Simulation summary

Within TM, BaCo2Si2 (I4/mmm, tetragonal) is found to have a density of states within about 0.2 eV of the Fermi level of 0.344 states/eV per atom. SeTe3TiV (P3m1, trigonal) was studied in HSE, where its density of states within about 0.2 eV of the Fermi level equals 0.174 states/eV per atom, its spin polarisation near the Fermi level equals 43.20 % and its largest spin moment on one atom equals 1.513 μB. Ta2WB2 (P4/mbm) was studied in HSE, where its density of states within about 0.2 eV of the Fermi level equals 0.170 states/eV per atom. Within SCAN+rVV10, Lu3MgO (Pm-3m, cubic) (under biaxial strain of +3% in the (111) plane) is found to have a density of states within about 0.2 eV of the Fermi level of 0.527 states/eV per atom, an energy relative to the unstrained cell of 17.73 meV/atom and a mean in-plane stress, positive in tension of 4.811 GPa. Within HSE, Ni4W (I4/m, tetragonal) is found to have a density of states within about 0.2 eV of the Fermi level of 0.515 states/eV per atom. As2CaIrRu (I-4m2, tetragonal) was studied in HSE, where its density of states within about 0.2 eV of the Fermi level equals 0.295 states/eV per atom. Cu8Ru (I4/mmm, tetragonal) (at p = 6 GPa) was studied in N12, where its density of states within about 0.2 eV of the Fermi level equals 0.631 states/eV per atom. L12 NbRu3 (under biaxial strain of -0.8% in the (111) plane) was studied in HSE, where its density of states within about 0.2 eV of the Fermi level equals 0.869 states/eV per atom, its mean Fermi velocity equals 6.156 10⁵ m/s, its energy relative to the unstrained cell equals 3.676 meV/atom and its mean in-plane stress, positive in tension equals -5.244 GPa. Within r²SCAN, Ag2AlCu2 (I4/mmm, tetragonal) is found to have a density of states within about 0.2 eV of the Fermi level of 0.241 states/eV per atom, a Drude plasma energy (mean over directions) of 7.317 eV, a Drude plasma energy (in the basal plane) of 7.482 eV, a Drude plasma energy (along c) of 6.975 eV, a resistivity times mean free path, ρλ (mean over directions) of 10.52 10⁻¹⁶ Ω m² and a resistivity times mean free path, ρλ (in the basal plane) of 9.654 10⁻¹⁶ Ω m². Within GGA-PBEsol, CrIr3Ni3V (P-6m2, hexagonal) is found to have a density of states within about 0.2 eV of the Fermi level of 0.964 states/eV per atom, a spin polarisation near the Fermi level of 17.96 %, a shear modulus (Hill average) of 137.3 GPa, a Young's modulus (Hill average) of 355.6 GPa, an elastic constant C11 of 500.1 GPa and an elastic constant C12 of 193.1 GPa. Within rVV10, Al4MgSr (P6/mmm, hexagonal) (under uniaxial strain of +2% in the [11-20] direction, other dimensions fixed) is found to have a density of states within about 0.2 eV of the Fermi level of 0.523 states/eV per atom. Within rMS-RPBEl, Mg3Rh4Ti (R-3m, rhombohedral) is found to have a density of states within about 0.2 eV of the Fermi level of 0.409 states/eV per atom. IrSiY2 (Amm2, orthorhombic) was studied in GGA-PBEsol, where its density of states within about 0.2 eV of the Fermi level equals 0.682 states/eV per atom, its mean Fermi velocity equals 3.115 10⁵ m/s, its shear modulus (Hill average) equals 33.24 GPa, its Young's modulus (Hill average) equals 89.93 GPa, its Drude plasma energy (mean over directions) equals 2.987 eV and its resistivity times mean free path, ρλ (mean over directions) equals 21.72 10⁻¹⁶ Ω m². Within r2SCAN+D3(BJ), InAu2Sb (Pm) is found to have a density of states within about 0.2 eV of the Fermi level of 0.388 states/eV per atom and a mean Fermi velocity of 9.620 10⁵ m/s. Ga2PSb (P3m1) (+0.5% uniaxial strain along [1-100]) was studied in GGA-PBEsol, where its density of states within about 0.2 eV of the Fermi level equals 0.053 states/eV per atom, its energy relative to the unstrained cell equals 0.181 meV/atom and its uniaxial stress, positive in tension equals 0.475 GPa. Within HISS+SOC, ScHfRuCu (F-43m) is found to have a density of states within about 0.2 eV of the Fermi level of 0.384 states/eV per atom and a mean Fermi velocity of 6.246 10⁵ m/s.